Simulation summary

compound  case  theory  remark  result
cubic Y2O3  interstitial oxygen (O_{i}), in its lowest form at each charge  HSE06  not checked against measurements  lowest principal value of the elastic dipole (positive if it expands the crystal) (charge 0) 2.1 eV; middle principal value of the elastic dipole (positive if it expands the crystal) (charge 0) 7.9 eV; highest principal value of the elastic dipole (positive if it expands the crystal) (charge 0) 11.7 eV
clean NiSi(010) surface (indexed in Pnma with b as the shortest axis)  surface Ni atom (bonded to 4 Si, and to N and Co of the adsorbate; level with the adsorbate-free surface's top heavy atom) beside intact adsorbed Co(CO)3(NO), coverage 0.89 per nm²  RPBE ΔSCF on r2SCAN+rVV10 geometries  its lab check passed, but had no case like this; the thin slab distorts; the surface is metastable, as it has a lower form; partly dissociated, with a bond stretched by over 18%; a bond of the surface opens  core-level Ni 2p3/2 binding-energy shift (relative to the substrate's own line) -0.61 eV
gaseous tris(dimethylamino)arsine (As(NMe2)3)  As atom (bonded to 3 N), isolated molecule  RPBE ΔSCF on r2SCAN+rVV10 geometries  its lab check passed, but lacked some of these elements  core-level As 3d5/2 binding-energy shift (relative to As bonded to 3 H in gaseous AsH3) -0.92 eV
Sb-doped Si (Fd-3m, 3.12 at.% substitutional Sb, 1.5×10²¹ cm⁻³)  periodic array of neutral dopants, at the undoped r2SCAN lattice, no spin-orbit coupling  TASK on r2SCAN geometries  not checked against measurements  computed band gap of the undoped host 1.024 eV
isolated slab with 8 metal-atom layers built from bulk ferroelectric Pca21 HfO2 in the (011) orientation  polar axis c, at -3% biaxial strain, with 1 × (OH⁻ added on the positive face and H⁺ added on the negative face) per 35 Å² cell  one-shot HSE06 on r2SCAN+rVV10 orbitals and geometries  not checked against measurements; it may have no barrier to the lower form; sensitive to the arrangement of H; only metastable  change in ionisation energy from the bare film (from the bulk band edge, mean of both faces) -0.51 eV
C at the [001] Σ13 (510) symmetric tilt grain boundary in fcc Cu  one solute atom per 0.98 nm²  RPBE  the same calculation in r2SCAN missed its lab check  segregation energy from an interstitial site in bulk Cu (negative if bound) (most stable site) -0.75 eV
4-layer stack of H-MoTe2 in AbA CaC AbA BaB stacking  sites lettered from the bottom, anions in capitals  r2SCAN+rVV10  not checked against measurements  valence band maximum relative to the vacuum above (at Γ) -5.011 eV; share of the valence band maximum on layer 1 from the bottom 5 %; share of the valence band maximum on layer 2 from the bottom 26 %; share of the valence band maximum on layer 3 from the bottom 51 %; share of the valence band maximum on layer 4 from the bottom 19 %; conduction band minimum relative to the vacuum above (at 0.60 of the way from Γ to K) -3.998 eV
H/Si(100)-(2×1) at one H per dimer atom  tricarbonyl(trimethylenemethane)ruthenium adsorbed, 1.18 nm² cell  rev-vdW-DF2//r2SCAN+rVV10  not checked against measurements  molecular adsorption energy (negative if bound) -0.35 eV
the reaction RuCl2(CO)2* → RuCl2(CO)* + CO* on Ru(0001) precovered with 9.8 O per nm²  1.02 nm² cell  optB88-vdW//rev-vdW-DF2  the same calculation in rev-vdW-DF2 missed its lab check on clean surfaces' barriers; the barrier may be too high, as the path starts above the reactants' lowest state  activation barrier from the adsorbed reactant 1.01 eV; energy of the transition state less that on the clean surface, both relative to the gas 2.83 eV
Zn/Si co-substituted wurtzite GaN with cation-site fractions of 16.7% Zn and 16.7% Si  (0001) film at +2% biaxial strain, one quasi-random Ga32Zn8Si8N48 cell  r2SCAN+rVV10  -  mean Born effective charge of Ga (perpendicular to c) 2.69 e; mean Born effective charge of Ga (along c) 2.81 e; mean Born effective charge of Zn (perpendicular to c) 1.94 e; mean Born effective charge of Zn (along c) 2.03 e; mean Born effective charge of Si (perpendicular to c) 3.18 e; mean Born effective charge of Si (along c) 3.24 e
cassiterite (SnO2)  vacancy–fluorine defect pair (V_{Sn}–F_{O}), in its lowest form at each charge  DD-r2SCAN  not checked against measurements  transition level above valence band (-2/-3) 2.86 eV; pressure coefficient of the transition level's height above the valence band (-2/-3) 7 meV/GPa; pressure coefficient of the transition level's depth below the conduction band (-2/-3) 47 meV/GPa
4H-SiC (P63mc) with As on 0.781% of the C sites (3.8×10²⁰ cm⁻³)  periodic array of neutral dopants, site beside 4 Si (hexagonal), at the undoped r2SCAN lattice, site symmetry 3m, no spin-orbit coupling  r2SCAN  the same calculation in HSE06 missed its lab check; another form is close in energy, and other methods may prefer it  computed change in the band gap (undoped host with as many electrons in jellium) -0.003 eV; optical effective mass (undoped host with as many electrons in jellium) 0.407 m_e; unscreened plasma energy (undoped host with as many electrons in jellium) 1.13 eV
polar Pca2₁ phase of Hf0.5Zr0.5O2 with 6.25 cat.% Al and compensating vacancies on 1.56% of O sites  (001) film at -1% biaxial strain, one quasi-random Hf15Zr15Al2O63 cell, uniform polarization reversal with oxygen crossing the cation planes, through Pbcm  PBEsol  the same calculation in r2SCAN+rVV10 missed its lab check; real films switch at far lower fields  intrinsic coercive field from the path's steepest slope (forward) 17.4 MV/cm; intrinsic coercive field from the path's steepest slope (backward) 14.1 MV/cm
H_i in a-In-Ga-Zn-O (In:Ga:Zn = 2:3:1)  charge -1, as a hydroxyl whose O is bonded to Zn at 1.96 Å, Zn at 2.13 Å, with the next O 1.99 Å from H  r2SCAN  a learned potential made the glass; this method's wavenumbers just missed their lab check  harmonic O-H stretch wavenumber 3650 cm-1; O-H bond length 0.970 Å; Bader charge of H 0.57 e
a-InGaZnO4 (cooling rate 3 K/ps)  O atom (neighbours Ga at 1.90 Å (which has 4 O), Zn at 1.95 Å (4 O), In at 2.18 Å (5 O), In at 2.36 Å (6 O); 2.63 Å from the defect) at an O vacancy (charge 0; the missing O was bonded to 1 In, 1 Ga and 2 Zn; nearest metals Ga at 1.5 Å, Zn at 1.5 Å, In at 2.2 Å, Zn at 2.5 Å and Zn at 3.6 Å)  LAK on r2SCAN geometries  such values missed their lab check; a learned potential made the glass; the sign means little, as η is near 1  quadrupole coupling C_Q of ¹⁷O 2.77 MHz; field-gradient asymmetry η 0.81
the reaction cyclo[CH(SiI)CHCHCHCH]* → cyclo[CH(Si)CHCHCHCH]* + I* on Si-terminated NiSi2(111)  -  harmonic transition-state theory on RPBE//rev-vdW-DF2  -  log10 of the forward rate constant in s⁻¹ (200 °C) 10.6; log10 of the forward rate constant in s⁻¹ (300 °C) 10.9; log10 of the forward rate constant in s⁻¹ (400 °C) 11.2; log10 of the backward rate constant in s⁻¹ (300 °C, per site at unit coverages) 10.3
amorphous SiO2 with 4.1 OH per nm²  reaction [C2H2N3]* + Mo(CO)6 → [C2H2N3]Mo(CO)5* + CO at a full inhibitor layer of 1,2,4-triazole (bound by triazole + OH* → C2H2N3* + H2O; 3.4 per nm²), 1.45 nm² cell, gas at 10 Pa  transition-state theory on optB88-vdW//r2SCAN+rVV10  not checked against measurements; one patch of a glass that a learned potential made; the slab has a lower form; with estimated vibrations  Arrhenius activation energy of desorption of the gaseous product (250 °C) 0.16 eV; log10 of the rate constant of desorption of the gaseous product in s⁻¹ (250 °C) 12.0
gas-phase reaction Al(CH2CHCH2)(C2H5)2 → Al(CH2CHCH2) + CH3CH2CH2CH3  -  r2SCAN-D4//PBE0-D3(BJ)  not checked against measurements  reaction enthalpy at 298 K 112.0 kJ/mol
the gas-phase dissociation SiH2(OH)⁻ → SiH2 + OH⁻  -  ωB97M-V//ωB97X-D3(BJ)  not checked against measurements  dissociation energy at 0 K 3.66 eV
MoO2I2 adsorbed on the Si-terminated Mo3Si(110) surface  -  rev-vdW-DF2  this method missed its lab check on binding energies  harmonic free energy of adsorption at 10 Pa (200 °C) -2.42 eV; harmonic free energy of adsorption at 10 Pa (300 °C) -2.11 eV; harmonic free energy of adsorption at 10 Pa (400 °C) -1.81 eV
elementary step *Al(Me-amd)I2 → *Al(Me-amd)I + *I on Al3Sc(111) (Al/Sc-terminated)  Me-amd: N,N'-dimethylacetamidinate  harmonic transition-state theory on r2SCAN+rVV10//rev-vdW-DF2  the same calculation in rev-vdW-DF2 missed its lab check on barriers; an adsorbate has partly split  log10 of the forward rate constant in s⁻¹ (200 °C) 11.0; log10 of the forward rate constant in s⁻¹ (300 °C) 11.3; log10 of the forward rate constant in s⁻¹ (400 °C) 11.4
gaseous antimony tribromide (SbBr3)  Sb atom (bonded to 3 Br), isolated molecule  r2SCAN ΔSCF on r2SCAN+rVV10 geometries  its lab check passed, but lacked some of these elements; its calibration, in a metal, may not carry over  core-level Sb 3d5/2 binding energy (from the vacuum level, calibrated to one measured line) 537.24 eV
a free-standing (010) film of 6 cation layers cut from polar orthorhombic (Pca21) ZrO2  polar axis c, 1×2 cell, bare  r2SCAN+rVV10  not checked against measurements; the k-mesh can miss a band edge  ionisation energy (face with the higher vacuum level) 8.08 eV; ionisation energy (face with the lower vacuum level) 7.37 eV; electron affinity (face with the higher vacuum level) 3.96 eV; electron affinity (face with the lower vacuum level) 3.26 eV; computed band gap (counting any surface states) 4.12 eV
CHC(C)O* on Ir(211)  -  optB88-vdW//rev-vdW-DF2  the same calculation in rev-vdW-DF2 missed its lab check  formation energy (against CH4(g), H2O(g) and H2(g)) 3.17 eV